Computed values

r²SCAN+rVV10//rev-vdW-DF2 gives SiH$_2$Cl$_2$_ad → SiHCl$_2$_ad + H_ad on PtSi (011) (Si-terminated, axes b < a < c) (remark: not checked against measurements) an energy of reaction with all species adsorbed separately of -1.60 eV.

r2SCAN gives the N_O defect in amorphous InGaZnO$_4$ with a low mass density of 5.53 g cm⁻³ (where the host O had bonds of 1.85 Å to Ga and 1.87 and 1.97 Å to Zn, Fermi level at the bottom of the conduction band, with respect to 1/2 N$_2$ and 1/2 O$_2$) (remark: a learned potential made the glass; not checked against measurements, and a related check on crystals missed; a single hole may be bound too weakly; one site in one model) a defect formation energy, q = 0 of 4.24 eV.

rev-vdW-DF2//r²SCAN+rVV10 predicts that the reaction BH3(g) → BH2* + H* (dissociative adsorption; BH2 goes to the Ge atom and H to the Si atom) at the two atoms of one dimer (bare Si and bare Ge) on otherwise H-covered Si(001)-2×1 (2.36 nm² cell) (remark: not checked against measurements) has an adsorption energy before reaction, E(adsorbed) − E(separated) of -1.74 eV.

scalar-relativistic MP2 gives an isolated pair of neutral N and Sb atoms (lowest electronic state found, classical scattering by the repulsive part of the potential, by centre-of-mass energy) (remark: not checked against measurements) a diffusion cross-section Q⁽¹⁾ at E = 100 eV of 3.04 Å², a diffusion cross-section Q⁽¹⁾ at E = 300 eV of 1.75 Å², a diffusion cross-section Q⁽¹⁾ at E = 1000 eV of 0.847 Å² and a diffusion cross-section Q⁽¹⁾ at E = 3000 eV of 0.375 Å².

HSE06 on r²SCAN+rVV10 geometries predicts that polar orthorhombic (Pca21) HfO$_2$ with Mg on 3.12% of the cation sites and compensating vacancies on 1.56% of the O sites (+1% biaxial strain relative to the polar phase's (111) plane, lowest-energy orientation for this phase, one Hf$_{31}$MgO$_{63}$ SQS cell) (remark: not checked against measurements) has a highest occupied energy level vs. that of the ferroelectric Pca2_1 film, aligned on the anions of 0.00 eV and a conduction band minimum relative to that of the polar Pca21 film (aligned at the anions) of 0.00 eV.

HSE06 predicts that Hf$_{0.5}$Zr$_{0.5}$O$_2$:(In,Nb) in the polar Pca2₁ phase, on 12.5% and 12.5% of cation sites respectively (no applied stress, random alloy modelled by one Hf$_{12}$Zr$_{12}$In$_4$Nb$_4$O$_{64}$ SQS, single-domain, axis convention: 1 the longest axis, 3 parallel to P on the fluorite-referenced branch) (remark: not checked against measurements) has a piezoelectric charge constant d33 of -2.5 pm/V, a piezoelectric charge constant d31 of -13.3 pm/V, a piezoelectric charge constant d32 of -1.4 pm/V, a piezoelectric charge constant d15 of -8.2 pm/V, a piezoelectric charge constant d24 of 6.2 pm/V and an effective piezoelectric coefficient d33,f of a clamped film along c of -5.01 pm/V.

r²SCAN+rVV10//rev-vdW-DF2 gives CoH(PF$_3$)$_2$ adsorbed on the Co(0001) surface (remark: the same calculation in rev-vdW-DF2 missed its lab check; some starts fell apart, so it may be short-lived) a ΔE$_{form}$ (ref. Co(s), HF(g), PH$_3$(g), H$_2$(g)) of -5.20 eV.

ωB97M-V//ωB97X-D3(BJ) predicts that the electron-induced dipolar dissociation of gaseous Ir(OH)$_2$ into Ir(OH)⁺ and OH⁻ (remark: not checked against measurements; a ground state's spin is unsure; spin-contaminated) has an E$_{th}$ (thermochemical, 0 K) of 10.91 eV.

one-shot HSE06 on r²SCAN+rVV10 orbitals and geometries predicts that a free-standing (112) slab of tetragonal (P42/nmc) HfO$_2$ with 8 cation layers (HF adsorbed on both surfaces at 3 per 36 Å² each, indexed to lattice parameters 3.6, 3.6 and 5.2 Å) (remark: not checked against measurements; it may have no barrier to the lower form; sensitive to the arrangement of H; only metastable; the k-mesh can miss a band edge) has a mean electron affinity χ of the two faces, referenced to the bulk conduction band minimum of 2.29 eV.

ωB97M-V//ωB97X-D3(BJ) predicts that dissociative electron ionisation of isolated WCl$_5$(OH) (products: WCl$_5$, OH⁺, 2 e⁻) (remark: not checked against measurements) has an E$_{th}$ (thermochemical, 0 K) of 15.67 eV.

B2GP-PLYP-D3(BJ)//ωB97X-D3(BJ) predicts that the gas-phase dissociative ionization e⁻ + C3H6 → allyl⁺ + H + 2 e⁻ (parent molecule: propene, allyl: allyl radical) (remark: this method's mean absolute error is over its lab check's limit) has an E$_{th}$ (thermochemical, 0 K) of 11.62 eV.

HSE06 predicts that a substitutional Y impurity (YSi) in diamond cubic Si (charge 0, spin 1/2, about C1 symmetry, nucleus: Si with 4 Si at 2.35 to 2.36 Å, 5.32 Å from the atom with the most spin) (remark: sensitive to the k-mesh) has a N↑ − N↓ in the atom's Voronoi cell of 0.029 electrons, an atomic s spin population ρ$_s$ (PAW sphere) of 0.003 electrons and a p-projected spin magnetization within the atom's PAW sphere of 0.012 electrons.